Computed values

r2SCAN gives orthorhombic plumbous oxide (PbO) (P2_12_12_1) a b-axis hole effective mass of 1.1 m₀, a hole mass parallel to the c-axis of 1.5 m₀ and a hole mass along the a-axis of 2.2 m₀. r2SCAN predicts that SrPu(BO3)2 (R-3) has an absolute local spin moment on Pu including SOC of 3.43 μB and a net μ_spin (SOC) of 3.84 μB per formula unit. r2SCAN predicts that the Mössbauer signal from 119Sn nuclei in trigonal SrSn2 (P-3m1) has a Sn Mössbauer isomer shift with respect to CaSnO3 or SnO2 of 2.11 mm/s, a ΔE_Q(Sn) of 0.62 mm/s, a principal component of the electric field gradient at the tin site of -7.52 ×10²¹ V/m² and a η_Q(Sn) of 0.00. r2SCAN+rVV10 gives tetragonal ordered Hg0.5Cd0.5Se (P-4m2) an electron effective mass m_n* (density of states) of 0.023 m₀, an effective conduction band density of states (300 K) of 8.6e+16 cm^-3, an E_CB2 − E_CB1 of 3.12 eV, an effective mass of a hole (m*_h) of 0.70 m₀, a density of states effective mass of holes of 1.6 m₀ and an effective DOS N_v (T = 300 K) of 5.1e+19 cm^-3. r2SCAN predicts that tetragonal Ni9InGe2 (P4/mmm) has an absorption cross section per particle volume (C_abs/V) for a small sphere immersed in water, 400 to 700 nm of 19 μm²/μm³ and an absorption cross section per particle volume (C_abs/V) for a small sphere immersed in water, 700 to 1350 nm of 2.6 μm²/μm³. r2SCAN predicts that tetragonal SrCu4SbP2 (P4/mmm) has a formation enthalpy of -0.39 eV/atom. r2SCAN+rVV10 gives monoclinic CeHCl5 (C2/c) a minimum hydrogen–chlorine bond distance d_min of 1.56 angstrom and a minimum cerium–chlorine bond distance d_min of 2.50 angstrom. r2SCAN+rVV10 gives Li2Nb4O11 (C2/m) a slope of E_g versus pressure of 30.3 meV/GPa, a calculated band-gap deformation potential dE_g/d ln V of -1.82 eV, a calculated derivative of the smallest direct gap with respect to ln V of -0.76 eV and a modulus of hydrostatic compression of 60.0 GPa. r2SCAN+rVV10 predicts that Ac6CrGe2S14 (P1) has a mean atomic volume of 25.3 Å3/atom. r2SCAN predicts that rhombohedral YPdCu2Ga4 (R-3m) has an absorptive part of the interband relative permittivity at 3 eV of 16 and an absorptive part of the interband relative permittivity at 5 eV of 7.6. HSE06 gives monoclinic AcCI (C2/m) a calculated band gap including spin-orbit coupling of 0.00 eV. r2SCAN gives orthorhombic Ca4AuInN2 (Amm2) a reflectance at a wavelength of 450 nm of 40 %, a reflectance at a wavelength of 550 nm of 35 %, a reflectance at a wavelength of 633 nm of 37 % and a reflectance at a wavelength of 650 nm of 38 %.